CeAcUS₆ (P3̄1c)
functional: r2SCAN+rVV10
average volume per atom: 28.6 Å3/atom

NaPu(PO4)2 (C2/m)
functional: DFT (r2SCAN)
average volume per atom: 14.4 Å3/atom

Rb4SiSe4 (P42/nmc)
functional: r2SCAN+rVV10
average volume per atom: 34.9 Å3/atom

TiNiPd₃ (C2/m)
functional: DFT (r2SCAN)
average volume per atom: 14.1 Å3/atom

Ca₈PdAu₂ (C2/m)
functional: DFT (r2SCAN)
average volume per atom: 30.2 Å3/atom

KTlTcF₆ (P3̄1c)
functional: DFT (r2SCAN)
average volume per atom: 18.7 Å3/atom

WCrRh₆ (P6̄m2)
functional: DFT (r2SCAN)
average volume per atom: 13.8 Å3/atom

Sc₄Sb₂PS (P2/m)
functional: DFT (r2SCAN)
average volume per atom: 21.6 Å3/atom